Computed values

We ran HSE06 on a Si vacancy near the pseudomorphic Si₀.₇₅Ge₀.₂₅/Si(001) interface (7.5 Å from interface 1 into the Si, bonded to 4 Si atoms) (remark: one site in one model; one charge is only metastable; this method missed its lab check) and found that its vertical level above valence band of Si0.75Ge0.25 (charge +1 to 0) is 0.06 eV, its relaxation energy after the vertical transition (charge +1 to 0) is 0.17 eV and its mass-weighted displacement ΔQ between the charge states (+1/0) is 5.6 amu^½ Å.

When interstitial hydrogen near the interface of SiO₂ with Si₀.₇₅Ge₀.₂₅(001) pseudomorphically strained to Si (amorphous SiO₂ layer, 1.9 Å away from interface 2, bonded to 1 oxygen when the charge is +1 and to 1 silicon when it is -1) is calculated with HSE06 (remark: one site in one model; a metastable level; a lower state of another sort isn't counted; the H stays a proton, with its electrons on the stack's own atoms; this method missed its lab check; includes rebonding), the vertical level above valence band of Si0.75Ge0.25 (charge 0 to +1) is -0.02 eV, the relaxation energy after the vertical transition (charge 0 to +1) is 0.76 eV and the mass-weighted displacement ΔQ between the charge states (+1/0) is 5.8 amu^½ Å.